r²SCAN run on A15 Mo3Ga (Pm-3n), (110) surface finished: specific surface energy = 2.86 J m-2